DFT results

At the PBEsol on HSE06 geometries level, As on Ga's site next to a vacancy of Ga in zinc-blende GaAs (F-43m) (charge -2, spin 1/2, about Cs symmetry, nucleus: As with 4 As at 2.50 to 2.58 Å, part of the defect, 2.58 Å from the atom with the most spin) shows a CQ(⁷⁵As) of -48.7 MHz and a net unpaired spin inside the atomic Voronoi polyhedron of 0.092 electrons.
At the DFT (r2SCAN) level, an O atom (bonded to 2 Ga and 1 Zn; 2.64 Å from the defect) at an O vacancy holding one H (charge -1; as H on metal; the missing O was bonded to 1 Ga and 3 Zn; nearest metals Zn at 1.7 Å, Ga at 1.8 Å, Zn at 2.1 Å, Zn at 2.1 Å and Ga at 3.4 Å) in amorphous In-Ga-Zn oxide (In:Ga:Zn = 1:3:6) (remark: such values missed their lab check; a learned potential made the glass; it may ionize in a larger cell; metals trap two of the electrons, and in HSE06 such forms are almost never as stable as charge +1) shows a ¹⁷O quadrupole coupling C_Q (eQV_zz/h) of 4.59 MHz and a η (EFG) of 0.77.
According to RPBE//rev-vdW-DF2, NiCp2 adsorbed on Ni/Si-terminated NiSi(111) precovered with 7.8 Ni per nm² (1.54 nm² cell) (remark: the same calculation in rev-vdW-DF2 missed its lab check on clean surfaces; an adsorbate's ring lies on the surface, and has nearly left its metal) has a chemisorption or physisorption energy (negative if bound) of -1.05 eV.
According to rev-vdW-DF2, an ordered monolayer of the aminosilane C11H19NSi (O-H* + R-SiMe2(NMe2) → O-SiMe2R* + HNMe2, R = benzyl) on OH-terminated 4H-SiC(0001), one OH per outermost Si atom (1-molecule cell, 2.04 molecules/nm²) (remark: this kind of calculation missed its lab check; on the hexagonally stacked one of this polytype's two terraces; such tilts were far too large) has a tail-group tilt (from surface normal) of 14 °.
According to r²SCAN with semicore states, an O atom (bonded to 1 In and 3 Zn at 1.96 to 2.23 Å) in a-In-Zn-O (cation ratio In:Zn = 1:5) (quenched structure 3, no defects) (remark: such values missed their lab check; a learned potential made the glass) has a ¹⁷O quadrupole coupling C_Q (eQV_zz/h) of -2.81 MHz.
According to r²SCAN ΔSCF on r²SCAN+rVV10 geometries, a surface Hf atom (bonded to 4 O, and to O of the adsorbate; 0.9 Å below the adsorbate-free surface's top heavy atom) beside reacted Si(OEt)4 (split into C6H15O3Si (on Hf and O) and C2H5O (on Hf)) on bare monoclinic HfO2(001) (coverage 0.95 per nm²) (remark: its lab check passed, but had no case like this; the surface is metastable, as it has a lower form; other products may be lower; less sure for a transition metal in a compound) has an EB(Hf 4f7/2) − EB(substrate Hf 4f7/2) of 0.21 eV, a ΔBE_initial(Hf 4f7/2) vs. substrate peak of 0.03 eV and a Hf 4f7/2 final-state shift vs. the substrate line of 0.18 eV.
According to DD-r²SCAN, the Ca-Cd pair (Ca_Ga–Cd_Ga) in wurtzite GaN (P6_3mc) (minimum-energy configuration at every charge state) (remark: the spin is unsure; not checked against measurements) has a transition level ε(+/0) measured from the VBM of 0.33 eV, a rate of change with pressure of ET − EV for the (+1/0) level of -2 meV/GPa and a pressure coefficient of the energy separation from the (+1/0) level up to the CBM of 40 meV/GPa.
According to LAK on r²SCAN geometries, an In atom (bonded to 6 O at 2.07 to 2.63 Å) in a-In-Zn-O (cation ratio In:Zn = 5:1) (quenched structure 4, no defects) (remark: such values missed their lab check, which had only other elements; a learned potential made the glass) has a quadrupole coupling constant C_Q of ¹¹⁵In of -317 MHz.
According to r²SCAN ΔSCF on r²SCAN+rVV10 geometries, a Cl atom (in Cl4Ta; bonded to Ta; one of 4 alike) of the adsorbed product of the step O-H* + TaCl5 → O-TaCl4* + HCl on hydroxylated hexagonal La2O3(0001) (10.0 OH/nm²) (adsorbed at a surface density of 0.83 × 10¹⁴ per cm²) (remark: not checked against measurements; one of several forms of this termination; the surface is metastable, as it has a lower form; the product may have lower forms) has an initial-state part of the Cl 2p3/2 BE shift, referenced to Cl bonded to Ta in gaseous TaCl5, mean over 5 such atoms of -1.46 eV.
According to optB88-vdW on rev-vdW-DF2 geometries, an ordered monolayer of the sulfonic acid C4H10O3S (R-SO3H → RSO3* + ½ H2, R = butyl) on pristine (100) facet of Cu (1-molecule cell, 3.94 molecules/nm²) (remark: not checked against measurements) has an energy of reaction per attached molecule starting from the unfunctionalised substrate and the gas (negative if downhill) of -1.86 eV.
According to DD-PBE0 on r²SCAN+rVV10 geometries, a (001) SrTiO3/CaTiO3 perovskite SL (1 and 3 cation planes in turn, stress-free, space group Pmc21) (remark: not checked against measurements) has a calculated E_gap of 3.85 eV.
According to r²SCAN+rVV10, the band of the N-H stretch of hydrogen-bonded NH2 bonded to Hf and Si (one mode per cell) at the reacting site before the step N-H* + N-HfCl3* → (N)2HfCl2* + HCl (earlier: HfCl4 binds at N-H and loses Cl as HCl) on β-Si3N4(0001) surface terminated with 6.0 NH2 and 6.0 NH per nm² (lateral cell size 1.5 nm²) has an average length of the stretching bonds of 1.026 Å, a k∥ (Cartesian, interatomic, along the bond) of 36.2 eV/Å² and a H-bond contact distance between H and Cl of 2.21 Å.
At the r²SCAN+rVV10 on rev-vdW-DF2 geometries level, an ordered monolayer of the thiol C18H38S (R-SH → RS* + ½ H2, R = octadecyl) on pristine (111) facet of Ni (1-molecule cell, 3.85 molecules/nm²) (remark: not checked against measurements; uncertain by about 0.2 μB) shows a spin moment change Δms of the FM slab on coating of -0.4 μB per molecule.
At the PBE0-D3(BJ)//ωB97X-D3(BJ) level, the pre-reaction complex of the gas-phase ligand exchange GaF3 + SiCl(CH3)3 → GaClF2 + SiF(CH3)3 (spin singlet) (remark: not checked against measurements) shows a ΔH(298 K) relative to separated reactants of -80.2 kJ mol⁻¹.
According to HSE06 (partly with r²SCAN force constants) + T-matrix and Boltzmann transport, a H atom occupying an O lattice site in monoclinic ZrO2 (O_3c site, defect charge -1, N_def = 1×10²⁰ cm⁻³, scattering by carriers omitted, BTE-RTA, 300 K) (remark: the same calculation in r2SCAN missed its lab check on dopants that give free carriers; the defect's scattering is probably a little low; the change in the bonds probably reaches beyond the atoms calculated; the host's anharmonic force constants fit less well than usual) has a phonon frequency f_50 at 50% of the accumulated κph of 2.7 THz and a Λph at 50% cumulative κph of 24 nm.
At the PBEsol on r²SCAN geometries level, vanadium diffusion via vacancies in Nb4N3 (I4/mmm) (Nb-substitutional, in a pair with V_Nb, rich limits at Δμi = 0 or zero vacancy formation energy, whichever is reached first, without other compounds) (remark: the same calculation in r2SCAN missed its lab check; diffusion in real samples may be far faster) shows an activation energy for diffusion including vacancy formation in the niobium-rich limit of 5.38 eV and an activation energy for diffusion including vacancy formation in the nitrogen-rich limit of 3.35 eV.